Computed values

At the r2SCAN+rVV10 level, C₁₀H₁₀N₂O₄ (P1̄) shows an electron effective mass of 4.60 mₑ.
According to r2SCAN, Cu₂P₃O₁₀ (P2₁/m) has an electric field gradient V_zz at Cu of 11.9 ×10²¹ V/m², an electric field gradient asymmetry η at the copper nucleus of 0.81, a Cu quadrupolar coupling magnitude of 63.4 MHz and a Cu NQR frequency ν_NQR (highest line) of 35.0 MHz.
At the r2SCAN level, TlBa2NbO6 (I4/m) shows an electron effective mass for density of states calculations of 0.54 mₑ, a 300 K effective density of conduction-band states N_C of 9.9e+18 cm^-3, an energy difference between the first and second conduction bands of 1.45 eV, an effective hole mass of 0.92 mₑ, a hole DOS effective mass of 8.9 mₑ and an effective density of states in the valence band at room temperature of 6.7e+20 cm^-3.
At the r2SCAN level, Mg5NiPt6 (Immm) shows a maximum ρλ over the transport axes of 31.7 ×10⁻¹⁶ Ω m².